With RPBE on rescaled r2SCAN geometries, we obtain for a Cl interstitial defect in Nb2N (space group P-31m) (other low-energy geometry: Cl_N with the ejected host N off-lattice, Cl–Nb coordination number 6, Cl offset 0.04 Å from the nearest ideal N site) (remark: not checked against measurements; the lowest interstitial has a host atom off its site, which may take a high barrier to reach) a relative energy E_rel with respect to the site most favoured by r2SCAN (Cl with 6 Nb and 1 N neighbours, host N pushed off its lattice site, no zero-point correction) of -0.01 eV.
With HISS, we obtain for Be on Ga's site next to Ca on Ga's site in wurtzite GaN (space group P63mc) (net spin 1 μB at charge +1 and 0 μB at charge 0) a generalised configuration coordinate offset ΔQ between the +1 and 0 charge states of 1.99 amu^½ Å and a largest shift in atomic position between the relaxed +1 and 0 charge states of 0.16 Å.
With r2SCAN+rVV10 on r2SCAN geometries, we obtain for one impact of a neutral 25 eV He atom on Si(100)-2×1 fully covered by Br-Si-Si-Br dimers (at the instant of maximum force on the projectile, normal incidence onto a 0 K slab, aimed 0.1 Å from the highest Si, flight line 0.77 Å from Br (2.1 Å above the top) and 0.10 Å from Si (at the top)) (remark: not checked against measurements; one trajectory, not a mean) a potential energy V (zero for the slab at rest with the projectile far away) of 14.21 eV.
Calculations on an O atom (bonded to 3 Ga; 2.82 Å from the defect) at an O vacancy with one H 2.4 Å away (charge -1; as H on metal; the missing O was bonded to 4 Ga; the metals nearest to the vacant site are Ga at 1.2 Å, Ga at 1.5 Å, Ga at 3.2 Å, Ga at 3.4 Å and Ga at 3.4 Å) in a-Ga2O3 with r²SCAN (remark: such values missed their lab check; a learned potential made the glass; metals trap two of the electrons) yield a C_Q (e²qQ/h) of ¹⁷O of 5.66 MHz and a η_Q of 0.28.
With harmonic transition-state theory on RPBE//rev-vdW-DF2, we obtain for the reaction Co(CH2CHCH2)(CO)3* → Co(CO)3* + CH2CHCH2* on Si-terminated CoSi2(111) precovered with 6.1 Co per nm² (1.49 nm² cell) (remark: a bond is so stretched that an adsorbate may be little more than its pieces; the barrier may be far too high, as the path may not begin at the reactant's lowest pose; a lower path, on which other bonds change too, may exist; only an estimate, as no saddle converged; may be too fast, as any rise to the separated fragments isn't counted) a log10(k_f/s⁻¹) at 200 °C of -0.6, a log10(k_f/s⁻¹) at 300 °C of 1.6 and a log10(k_f/s⁻¹) at 400 °C of 3.1.
With HSE06, we obtain for Ag on Zn's site next to Al on Zn's site in zinc-blende ZnS (space group F-43m) (in its lowest form at each charge) (remark: not checked against measurements) a ΔE^f (q = 0, hydrostatic, ΔV/V_0 = -1.5%) of 51 meV, a ΔE^f (q = 0, hydrostatic, ΔV/V_0 = +1.5%) of -50 meV, a change in defect formation energy at -2% biaxial strain in the (001) plane, most favorable orientation, charge state 0 of 45 meV, a change in defect formation energy at +2% biaxial strain in the (001) plane, most favorable orientation, charge state 0 of -69 meV, a strain-induced shift in formation energy for the lowest-energy defect orientation, uniaxial stress along [110], -1% strain, q = 0 of 11 meV and a strain-induced shift in formation energy for the lowest-energy defect orientation, uniaxial stress along [110], +1% strain, q = 0 of -18 meV.
With rev-vdW-DF2, we obtain for Ni(Me-amd)2 adsorbed on Al/Ni-terminated NiAl(110) precovered with 11.0 H per nm² (1.64 nm² cell, Me-amd: N,N'-dimethylacetamidinate) (remark: this method missed its lab check on clean surfaces) a chemisorption or physisorption energy (negative if bound) of -3.33 eV and a weakening of adsorption relative to the clean surface (positive if weaker) of 0.00 eV.
With r²SCAN, we obtain for an O atom (bonded to 2 Ga and 1 Zn; to 3 Ga without the defect; 2.97 Å from the defect) at interstitial H (charge -1; as a hydroxyl; nearest metals Ga at 2.5 Å, Ga at 2.5 Å, Ga at 2.7 Å, Ga at 2.9 Å and Zn at 2.9 Å) in amorphous In-Ga-Zn-O (In:Ga:Zn = 1:4:1) (remark: not checked against measurements; a learned potential made the glass; metals trap two of the electrons, and in HSE06 such forms are almost never as stable as charge +1; includes a lasting rearrangement of the glass; without the cell's charged background, about 0.2 eV higher per unit of positive charge; with the core hole its sign may differ) an initial-state oxygen 1s core-electron binding energy minus its mean value in the film without defects of -0.19 eV and a defect-induced initial-state shift in the O 1s binding energy of the same atom of -0.05 eV.
With transition-state theory on r2SCAN+rVV10, we obtain for a Na adatom on bare TiN(100) (remark: this method missed its lab check on barriers; the program warned about an electronic state; only a scale, as the barrier is under 3 kT) a single-path hopping rate in the most favorable direction at 250 °C of 1.1e+11 s⁻¹ and a single-path hopping rate in the most favorable direction at 400 °C of 2.1e+11 s⁻¹.
With r²SCAN, we obtain for interstitial H near the interface of pseudomorphic Al0.25Ga0.75As on GaAs(001) (0.1 Å into the GaAs from interface 1, bonded to 1 As + 1 Ga at charge +1, bonded to 1 Ga at charge -1) (remark: one site in one model; the same calculation in HSE06 missed its lab check) a thermodynamic charge transition level ε(+1/-1) referenced to the GaAs valence band maximum of 0.59 eV.
Calculations on an O atom (neighbours Ga at 1.88 Å (which has 4 O), In at 2.10 Å (6 O), In at 2.13 Å (4 O); 3.15 Å from the defect) at an O vacancy holding one H (charge -1; as H on metal; the missing O was bonded to 2 In and 2 Ga; nearest metals Ga at 2.3 Å, In at 2.3 Å, Ga at 2.5 Å, In at 2.7 Å and Ga at 2.8 Å) in amorphous In-Ga-O with In:Ga = 1:1 with LAK on r2SCAN geometries (remark: such values missed their lab check; a learned potential made the glass; it may ionize in a larger cell; metals trap two of the electrons, and in HSE06 such forms are almost never as stable as charge +1) yield a C_Q (e²qQ/h) of ¹⁷O of 3.97 MHz and a η_Q of 0.60.
With RPBE, we obtain for Re (space group P63/mmc) (fully relaxed (0001)[2-1-10] shear deformation) (remark: in r2SCAN the structure is unstable, or nearly so, even before it's strained) a τ_true at shear strain γ = 1.4% of 2.20 GPa, a τ_true at shear strain γ = 3.5% of 5.44 GPa, a τ_true at shear strain γ = 7% of 10.6 GPa, a τ_true at shear strain γ = 10.5% of 14.8 GPa, a τ_true at shear strain γ = 12.2% of 16.0 GPa and a τ_true at shear strain γ = 14% of 16.2 GPa.
With HSE06, we obtain for C on B's site next to Si on B's site in BN (space group F-43m) (in its lowest form at each charge) (remark: the pair may not be bound; not checked against measurements) a (+2/0) charge transition level above the VBM at -1.5% hydrostatic volume change of 3.852 eV, a (+2/0) charge transition level above the VBM at +1.5% hydrostatic volume change of 3.773 eV, an ε(+2/0) − E_VBM at -2% (001) biaxial strain, lowest-energy orientation of 3.735 eV, an ε(+2/0) − E_VBM at +2% (001) biaxial strain, lowest-energy orientation of 3.528 eV, a (+2/0) charge transition level above the VBM at -1% strain under uniaxial stress along [110], most favorable defect orientation of 3.738 eV and a (+2/0) charge transition level above the VBM at +1% strain under uniaxial stress along [110], most favorable defect orientation of 3.688 eV.
With r2SCAN+rVV10, we obtain for the reaction Si-CH3 + HBr → Si-Br + CH4 of one molecule with one Si-CH3 bond in porous organosilicate glass (SiCOH) with a CH3:Si ratio of 2:3 (Si27C18O45H54 model) (molecule in place ahead of cleavage of one typical 1.84 Å bond, between the attacked Si center with 3 O and 1 C ligands and a leaving C connected to 3 H and 1 Si at 110, 110 and 112 degrees to that bond) (remark: the glass is a bond-switching model) a Bader charge on the attacked Si atom of 3.16 e, an AIM charge on the departing carbon atom of -0.73 e, a net atomic charge of the molecule's Br from Bader analysis of -0.22 e and an AIM charge on the hydrogen atom being transferred of 0.21 e.
With PBEsol ΔSCF on HSE06 geometries, we obtain for an O atom (bonded to 1 H at 0.97 Å, 1 Zn at 2.02 Å, 1 In at 2.18 Å and 1 Hf at 2.30 Å; bonded to the added H; 0.1 Å into the amorphous InGa3Zn2O8 from the interface) at a Ga vacancy with added H (charge +1; spin moment 1 μB; 1.4 Å into the amorphous InGa3Zn2O8 from the interface) in a stack of amorphous HfO2 on amorphous InGa3Zn2O8 (remark: atoms' shifts narrowly missed their lab check; one small model of the interface; includes a wider rearrangement of the stack; atoms move off their sites; the passivant doesn't stay bonded at the defect) an initial-state contribution to the O 1s core-level shift relative to the mean line position inside defect-free amorphous InGa3Zn2O8 of 0.71 eV and an O 1s final-state shift, referenced to the mean peak position in the interior of the pristine amorphous InGa3Zn2O8 of 0.66 eV.
Calculations on O-site As in wurtzite ZnO (space group P63mc) (overall spin moment 1 μB when the defect charge is +4, 0 μB when it is +3) with DD-r2SCAN + one-dimensional multiphonon theory with HSE06 coupling (remark: it has rearranged away from the named sites; one charge is never the lowest (negative U); the same atoms are lower as another defect; an unsure charge correction; from an extrapolated curve; other routes probably dominate; such values missed their lab check badly, and real capture can be far faster) yield a direct multiphonon electron capture cross-section at 300 K, charge state +4 of 5e-20 cm².